First-principles data

[PBE] tetragonal Pd2Co2N in P4/mmm: D(E) averaged from about 0.4 eV below to about 0.4 eV above EF = 1.219 states/eV per atom, spin polarisation near the Fermi level = -54.12 %, largest on-site spin moment = 1.612 μB
[PBEsol] tetragonal Al6La in P4/nbm: D(E) averaged from about 0.4 eV below to about 0.4 eV above EF = 0.285 states/eV per atom